BaSrTiSe4(001) surface (P2_1/m), terminated by Ba over Se, from the bulk band edges
functional: r2SCAN+rVV10
EA: 1.95 eV

Nb2Ir2GaSb (I-42d), Sb vacancy, Δμ at the growth limit of lowest defect ΔHf
functional: r2SCAN with HSE06 band edges
midgap formation energy: 3.80 eV